DFT results

crystal, space group, system, method, remark, result
aqueous-phase Si–Si bond scission in the Si(SiH3)F2-SiH3 cluster model of Si through acid hydrolysis by H3O⁺, -, "with 3 extra water molecules treated explicitly, 1 mol L⁻¹ etchant, direct pathway involving no adduct", r²SCAN-D4/SMD//B3LYP-D4, "this method missed its lab check; the change with temperature is unreliable; probably too high, as the hydronium must stay beside the bond", log10 of the Eyring rate constant per bond (s⁻¹) at 80 °C and 1 M etchant -10.4; log10 of the Eyring rate constant per bond (s⁻¹) at 160 °C and 1 M etchant -7.8
"Nd-substituted rutile TiO2 with interstitial hydrogen (8-f.u. supercell, 1 Nd_Ti, 1 H_i)", -, "space group P1, fully optimized lattice, most stable atomic arrangement found", r²SCAN+rVV10, not checked against measurements; the rutile cell is partly reconstructed, Nd-site ECoN 6.1; largest neodymium shift from the ideal position 0.34 Å; largest oxygen shift from the ideal position 0.49 Å; average distance from H to its bonded neighbors 0.976 Å; minimum bond length around H 0.976 Å; H-site ECoN 1
gas-phase reaction Li(OEt) → LiH + MeCHO, -, -, transition-state theory on ωB97M-V//PBE0-D3(BJ), not checked against measurements; the saddle lies below the separated products, log10(k∞/s⁻¹) at 200 °C -4.6; log10(k∞/s⁻¹) at 300 °C -0.8; log10(k∞/s⁻¹) at 400 °C 2.0
bare Ru(0001) surface, -, "reaction MoCl5 → MoCl4* + Cl*, surface cell area 1.01 nm², p = 10 Pa", transition-state theory on optB88-vdW//r²SCAN+rVV10, r2SCAN+rVV10 missed its lab check on sticking probabilities, "common logarithm of the net per-site reaction rate in s⁻¹ at 150 °C, competition from other reactions ignored 4.2; common logarithm of the net per-site reaction rate in s⁻¹ at 250 °C, competition from other reactions ignored 4.1; common logarithm of the net per-site reaction rate in s⁻¹ at 350 °C, competition from other reactions ignored 4.1; common logarithm of the net per-site reaction rate in s⁻¹ at 450 °C, competition from other reactions ignored 4.0"
amorphous InGaZnO_x (In/Ga/Zn molar ratio 10/1/1), -, hydroxyl's O at interstitial H (charge +1), r²SCAN with half a core hole, such values missed their lab check; a learned potential made the glass; some sites aren't minima in HSE06; some sites include a lasting rearrangement of the glass, "photon energy at which the O K-edge absorption cross-section rises to 0.25 Mb (mean of the 7 sites where the absorber is bonded to 3 In, 1 eV broadening, calibrated on the experimental ZnO peak) 533.28 eV; center of gravity of the O K-edge absorption from 528 to 548 eV (mean of 15 sites, 1 eV broadening, energy scale calibrated to the measured ZnO peak) 539.85 eV; min E_centroid across 15 sites for O K-edge XAS (528–548 eV, 1 eV broadening, calibrated on the measured ZnO peak) 539.47 eV; center of gravity of the O K-edge absorption spectrum between 528 and 548 eV (broadened by 1 eV, calibrated against the measured peak of ZnO, highest of 15 sites) 540.35 eV; O K-edge centroid scatter (1σ, 15 sites) 0.27 eV; E_centroid (O K-edge XAS, 528–548 eV, 1 eV broadening, calibrated to expt. ZnO peak, avg. of the 4 sites bonded to 2 In) 539.93 eV"
"HI adsorbed at the Ni-terminated (100) face of δ-Ni2Si, with axes b < a < c", -, -, rev-vdW-DF2, this method missed its lab check, "surface binding energy of the adsorbate, Eb (negative if bound) -0.76 eV"
extra Al atom in borosilicate glass with four B to 15 Si, -, "charge state q = +1, arithmetic mean over cells", DD-PBE0 on r²SCAN geometries, not checked against measurements; the glass is a bond-switching model, overall barrier to travel 10 Å from the most stable position 2.78 eV
zinc-blende GeSi, F-43m, "P on Si's site, ordered model, charge +1, no free-carrier scattering, 1e20 defects/cm³", PBEsol (partly with r²SCAN force constants) + T-matrix and Boltzmann transport, "the same calculation in r2SCAN missed its lab check on dopants that give free carriers; the real, disordered material conducts heat much less well", average inverse relaxation time for phonon-defect scattering at 0.5 THz (mass term only) 1.9e-05 ns⁻¹; average inverse relaxation time for phonon-defect scattering at 1 THz (mass term only) 0.00033 ns⁻¹; average inverse relaxation time for phonon-defect scattering at 1.5 THz (mass term only) 0.0020 ns⁻¹; average inverse relaxation time for phonon-defect scattering at 2 THz (mass term only) 0.011 ns⁻¹; average inverse relaxation time for phonon-defect scattering at 3 THz (mass term only) 0.11 ns⁻¹; average inverse relaxation time for phonon-defect scattering at 4 THz (mass term only) 0.082 ns⁻¹
"polar orthorhombic (Pca21) HfO2 with 6.25% Ce on the cation sites, the dopants filling adjacent cation planes in turn, normal to the b axis", -, "σ = 0, Hf30Ce2O64 simulation cell, monodomain, direction 1 = longest axis, direction 3 = +P defined from the fluorite structure", DFT (PBEsol), not checked against measurements, C44 88 GPa; C55 88 GPa; C66 126 GPa
one indium atom incorporated on the silicon sublattice in the outermost plane of the silicon-terminated (111) face of CoSi2, -, -, BEEF-vdW on rescaled rev-vdW-DF2 geometries, the same calculation in rev-vdW-DF2 missed its lab check on pure metals; the thin clean slab is slightly more stable with its upper planes slid, "In-on-Si defect formation energy E_f (chemical potentials: gas-phase InH3 − 3/2 H2 for In, elemental solid for Si) -1.76 eV; segregation energy relative to the equivalent site 6.1 Å below the surface (negative if this site is favored) -1.83 eV"
beta-Si3N4, P63/m, "Al on Si's site next to Si on N's site, charge +2, C1 symmetry, local vibrational mode: the 2nd highest of 3, mostly of atoms other than the defect's Al, in a phonon gap", HSE06 at r²SCAN's lattice, "its lab check passed, but had no case like this", harmonic vibrational frequency 785 cm^-1
the reaction Mo(PhEt)2(g) + 8 N2H4(g) → Mo(s) + 16 HCN(g) + 18 H2(g), -, PhEt: ethylbenzene, ωB97M-V with measured sublimation enthalpies, this method missed its lab check, 298 K reaction enthalpy 13.67 eV
(-111)-oriented β-ZrF4 surface, -, "ligand transfer F* + Hacac → acac* + HF, which hands acac to a top Zr atom (originally bonded to 6 F), simulation cell with a 1.80 nm² cross-section parallel to the surface", ωB97M-V//r²SCAN+rVV10, r2SCAN+rVV10 missed its lab check on barriers; a higher saddle may lie on the way; the barrier may be largely the molecule's release from another site, Ea from the adsorbed state 1.07 eV; ΔETS (relative to the separated reactants) -0.54 eV; ETS − E_products(ads) 0.12 eV; overall barrier including desorption (largest rise from any state to a later one) 1.13 eV
an extra Al atom in amorphous silicon oxycarbide with 9% C and no H, -, "charge +2, Fermi level at mid-gap, mean over cells' lowest sites", r2SCAN meta-GGA, not checked against measurements; the glass is a bond-switching model; the glass settled further in some cells, dissolution energy relative to bulk Al 2.07 eV; incorporation energy relative to an isolated Al atom -1.51 eV
180-degree domain wall on (10-10) in R3c-phase LiTaO3, -, "ferroelectric X wall, ε1 = ε2 = +1% (axis 3 polar)", r²SCAN+rVV10, -, mean bond length dav of Li away from the domain wall 2.166 Å; mean bond length dav of Ta away from the domain wall 1.991 Å; average length of the bonds formed by Li at the domain boundary 2.190 Å; average length of the bonds formed by Ta at the domain boundary 1.986 Å; mean bond length about Li atoms at the energy maximum along the wall-migration path 2.162 Å; mean bond length about Ta atoms at the energy maximum along the wall-migration path 1.986 Å
pair of neutral Ni and Ag atoms in vacuum, -, "pair energy minus the sum of the isolated-atom energies, lowest state found", scalar-relativistic CCSD(T), not checked against measurements, interaction potential at an internuclear distance of 0.9 Å 217.1 eV; interaction potential at an internuclear distance of 1 Å 137.5 eV; interaction potential at an internuclear distance of 1.1 Å 87.58 eV; interaction potential at an internuclear distance of 1.2 Å 55.74 eV; interaction potential at an internuclear distance of 1.4 Å 22.04 eV; interaction potential at an internuclear distance of 1.5 Å 13.43 eV